Computed values

Task: estimate the r²SCAN result for a (010)-oriented surface of Ba₅Bi₂O₁₀ (space group Cc) (top layer Ba₂O₂, then O, from the bulk band edges).
Answer: IP 4.23 eV